DFT results

Compound; Symmetry; Method; Semilocal IP [eV]; Electron affinity (semilocal DFT) [eV]
Al3O4F(0001) surface; P-1; r2SCAN+rVV10; 9.17; 1.95